Calculated properties

HSE06 on r2SCAN geometries run on Si (space group Fd-3m), Be dopant on the Si lattice site at the Shockley partial with 90° between its line and Burgers vector, Burgers vector 1/6⟨112⟩, line along ⟨110⟩, glide plane (111), core structure: glide set, with the double-period reconstruction, one defect per 15.4 Å of line (remark: the same calculation in r2SCAN missed its lab check) finished: defect–dislocation binding energy at EF = EV + 0.09 eV, positive for attraction = 0.93 eV, defect–dislocation binding energy at EF = EV + 0.97 eV, positive for attraction = 0.30 eV